{"compound": "C7H11NO4", "space_group": "No. 4", "method": "rVV10", "remark": "doubtful", "mean electron mass [electron masses]": 3.73}
{"compound": "Cu2InAlS2Se2", "space_group": "P1", "system": "at 1.5 GPa", "method": "HSE06", "mean electron mass [electron masses]": 0.18}
{"compound": "titanite-type CaGe2O5", "space_group": "No. 15", "system": "under 4 GPa pressure", "method": "PBEsol", "mean electron mass [electron masses]": 0.35}
{"compound": "O6 Pb1 Sn2 Ti1", "space_group": "No. 99", "method": "mBJ", "mean electron mass [electron masses]": 0.64}
{"compound": "Cl3 H4 N1 Pb1", "space_group": "No. 146", "method": "LDA", "mean electron mass [electron masses]": 0.50}
{"compound": "C1 In2 S1", "space_group": "No. 122", "system": "+3% [110] uniaxial strain", "method": "r²SCAN", "mean electron mass [electron masses]": 0.09}
{"compound": "CsNaO2", "space_group": "C2/c", "method": "PBEsol", "mean electron mass [electron masses]": 0.78}
{"compound": "ordered Cd0.5Zn0.5Te", "space_group": "No. 115", "system": "+3% [110] uniaxial strain", "method": "GLLB-SC", "mean electron mass [electron masses]": 0.08}
{"compound": "cubic perovskite SrTiO3", "system": "+3% [001]/[110] shear strain", "method": "r²SCAN", "mean electron mass [electron masses]": 0.61, "measured": "SrTiO3 (Pm-3m): electron mass 1.3 m_e (density-of-states, degenerate n-type, Schottky barrier tunnelling)"}
{"compound": "Ga2 S2 Se1 Te1 Zn1", "space_group": "No. 1", "method": "PBEsol", "mean electron mass [electron masses]": 0.16}
{"compound": "Mg1 Mo5 Te8", "space_group": "No. 216", "method": "r²SCAN", "remark": "doubtful: the gap is so narrow that the bands may be inverted", "mean electron mass [electron masses]": 1.42}
{"compound": "Ba1 La1 N1 S1", "space_group": "No. 29", "method": "r²SCAN", "mean electron mass [electron masses]": 0.89}
{"compound": "Bi2 Na1 O6 Ta1", "space_group": "No. 146", "system": "ordering with R3 symmetry, 50% of pairs unlike", "method": "r²SCAN", "mean electron mass [electron masses]": 1.31}
{"compound": "Cd1 In2 S4", "space_group": "No. 166", "method": "vdW-DF-C09", "mean electron mass [electron masses]": 0.32, "measured": "Cd1 In2 S4 (Fd-3m): electron mass 0.18 m_e"}
{"compound": "CoAsO4", "space_group": "P2/m", "method": "rev-vdW-DF2", "mean electron mass [electron masses]": 1.04}
{"compound": "Mg2GeO4", "space_group": "I-42d", "method": "SG4", "mean electron mass [electron masses]": 0.35}
{"compound": "F1 N1 Si1 Sn1 Sr6", "space_group": "No. 216", "method": "HSE06", "mean electron mass [electron masses]": 0.08}
{"compound": "Li1 Nb13 O33", "space_group": "No. 12", "system": "+2.25% [100]/[010] shear strain", "method": "r²SCAN+D3(BJ)", "remark": "doubtful: the cells may differ in a second way, such as a distortion that only some of them made, so their differences needn't come from the stated change", "mean electron mass [electron masses]": 0.89}
{"compound": "F2 O6 Sb2 Zr1", "space_group": "No. 164", "method": "mBJ", "mean electron mass [electron masses]": 0.63}
{"compound": "N", "space_group": "No. 136", "method": "r²SCAN+D3(BJ)", "mean electron mass [electron masses]": 1.20}
{"compound": "alpha-As2Te3", "system": "+4.5% [001]/[010] shear strain", "method": "rev-vdW-DF2", "remark": "doubtful: the gap is so narrow that the bands may be inverted", "mean electron mass [electron masses]": 0.17, "measured": "unstrained As2Te3 (C2/m): electron mass 0.36 m_e (300 K)"}
{"compound": "alpha-Na2UO4", "method": "LDA", "remark": "doubtful", "mean electron mass [electron masses]": 7.84}
{"compound": "Cd3 Hg1 S5 Zn1", "space_group": "No. 160", "method": "r²SCAN", "mean electron mass [electron masses]": 0.13}
{"compound": "chalcopyrite-type CuPN2", "method": "mBJ", "mean electron mass [electron masses]": 0.43}
{"compound": "Tl2NbO3F", "space_group": "I4mm", "method": "LAK", "remark": "doubtful", "mean electron mass [electron masses]": 0.51}
{"compound": "Ga1 In2 S1 Se2", "space_group": "No. 156", "system": "+1.2% [1-100]/[0001] shear strain", "method": "rev-vdW-DF2", "mean electron mass [electron masses]": 0.08}
{"compound": "Ne", "space_group": "No. 229", "method": "r²SCAN+D3(BJ)", "mean electron mass [electron masses]": 0.76, "measured": "Ne (solid, Fm-3m): electron mass 0.5 m_e (from Wannier series of methyl iodide impurity, impurity absorption spectra)"}
{"compound": "Al1 Bi1 Mg2 O6", "space_group": "No. 146", "method": "vdW-DF2", "mean electron mass [electron masses]": 0.42}
{"compound": "As2 Fr9 Sb1", "space_group": "No. 71", "method": "r²SCAN", "mean electron mass [electron masses]": 0.10}
{"compound": "ScGa2AlN4", "space_group": "Pm", "system": "at 6 GPa", "method": "r²SCAN+rVV10", "mean electron mass [electron masses]": 0.29}
{"compound": "Ba2 Br1 Ga1 O3", "space_group": "No. 129", "method": "MS1", "mean electron mass [electron masses]": 0.36}
{"compound": "As3 In4 P1 Rb4", "space_group": "No. 1", "system": "using the K4In4As3P cell parameters", "method": "r²SCAN", "remark": "doubtful", "mean electron mass [electron masses]": 0.37}